Calculated properties

crystal & symmetry & case & functional & remark & result \\
\hline
PbGe2Si5 & I-42m & - & AM05 & - & V/N 23 Å³/atom \\
GaBrI2 & Cm & on the lattice of AlBrI2 & HSE06+D3 & - & calculated bandgap energy 2.8 eV \\
Au3VTe4 & P-43m & on the lattice of Ag3VTe4 & HISS & without LO-TO splitting & highest optical phonon frequency at Γ 265 cm⁻¹ \\
HgMnPd & P4/nmm & - & DFT-PBEsol & not the ground state & lowest ω_opt(Γ) (< 0 if imaginary) 30.54 cm⁻¹ \\
Sc4PtAg3 & P4/mmm & - & DFT-PBEsol & - & V/N 19 Å³/atom \\
Li2HgGeTe4 & I-42m & - & DFT-HSE06 & - & calculated bandgap energy 1.2 eV \\
MoCo & Pmma & - & MACE-MPA-0 (machine-learned potential) & without LO-TO splitting & highest optical phonon frequency at Γ 208 cm⁻¹ \\
Ti2HgI3Br & Cm & - & HSEsol & doubtful: it includes the strain energy of another functional's geometry & mixing energy relative to Ti2HgBr4 and Ti2HgI4 in the C2/m structure 11.04 meV per atom \\
InBiTe2 & R3m & - & DFT-r2SCAN & without LO-TO splitting & highest optical phonon frequency at Γ 123 cm⁻¹ \\
Hf2N & Pnnm & - & vdW-DF-cx & - & near-Fermi-level density of states (DOS, window half-width ≈ 0.2 eV) 0.465 states/eV per atom \\
Ba2SmZrO6 & C2/m & - & DFT-PBEsol & - & G_VRH 49.14 GPa; Hill-averaged Young's modulus 131.1 GPa; largest local magnetic moment (spin contribution) 4.468 μB; Poisson's ratio from the Hill-averaged bulk and shear moduli 0.334; longitudinal sound velocity v_l (polycrystalline) 5.450 km/s; polycrystalline shear wave velocity 2.724 km/s \\
MgAgGaSe2S & P1 & - & PET-OMat-S (machine-learned potential) & - & polycrystalline shear wave velocity 1.985 km/s; Debye characteristic temperature from elastic data 227.2 K \\